Within rev-vdW-DF2, the reaction SiHCl3* → SiCl3* + H* on Si-terminated tetragonal MoSi2(112) (remark: not checked against measurements) is found to have an energy change of the surface reaction, each species adsorbed on its own of -1.22 eV.
Within RPBE//rev-vdW-DF2, the reaction Me-amd* + H2O* → HMe-amd* + OH* on Ru(10-15) (HMe-amd: N,N'-dimethylacetamidine, Me-amd: N,N'-dimethylacetamidinate) (remark: not checked against measurements) is found to have an energy change of the surface reaction, each species adsorbed on its own of -0.15 eV.
Within optB88-vdW//r²SCAN+rVV10, the reaction MoO2Cl2 → MoO2Cl* + Cl* (opening one of the surface's Si-Si bonds) on Si(100)-(2×1), with one H on each dimer atom (1.18 nm² cell) (remark: not checked against measurements; other bonds change too) is found to have an energy change of reaction from isolated reactants to adsorbed products of -0.14 eV.
Within rev-vdW-DF2, the reaction AlCl* → Al* + Cl* on Mo(321) (remark: this method puts whole depositions too far uphill) is found to have an energy change of the surface reaction, each species adsorbed on its own of -0.47 eV.